formula, space group, method, volume per atom [A^3/atom]
AuPdMg₂, "P4/mmm, no. 123", r²SCAN, 16.6
Sn₄InMg₃Sr₂, "P-4m2, no. 115", r²SCAN, 28.6
AuPd₃Ca₂As₄, "P-4m2, no. 115", r²SCAN, 19.6
Y₂CBi, "R-3m, no. 166", r²SCAN, 22.8
Ti2PdAu, P4/mmm, r²SCAN, 16.1
SrCsAsSe₄, "P2₁/m, no. 11", r2SCAN+rVV10, 32.7
Be₃ZnCsF₉, "P-6c2, no. 188", r²SCAN, 14.0
ScNiRh2B, P4/mmm, r²SCAN, 13.0
YScFe2Ge2C, Cm, r²SCAN, 15.7
Ru₅Nb₂ScB₂, "Cmmm, no. 65", r²SCAN, 13.4
Ca₂Rb₃F₇, "I4/mmm, no. 139", r²SCAN, 18.8
Ni₅Co₃, "Pmm2, no. 25", r²SCAN, 10.6
TiCuTlTe₃, "P2₁/m, no. 11", r2SCAN+rVV10, 27.0
GaNi₂Hf₂Sb, "I-42d, no. 122", r²SCAN, 17.7
Pt12Ga3Ge, P4/mmm, r²SCAN, 15.0
AlNbTiC, "P-6m2, no. 187", r²SCAN, 14.2
Co₃Fe₂Si, "Cmmm, no. 65", r²SCAN, 11.2
C₉H₁₈B₁₀, "P-1, no. 2", r2SCAN+rVV10, 8.9
WCu₂Te₄, "I-42m, no. 121", r2SCAN+rVV10, 27.8
Co₂ZrSiC, "Cmcm, no. 63", r²SCAN, 12.0
Rh₃MoMg₂, "P4/mmm, no. 123", r²SCAN, 14.6
Ag₂Mg₃Sr, "P6/mmm, no. 191", r²SCAN, 24.2
LiMgSeI, R3m, r2SCAN+rVV10, 28.4
C₁₄H₁₃N₃OS, "P-1, no. 2", r2SCAN+rVV10, 9.7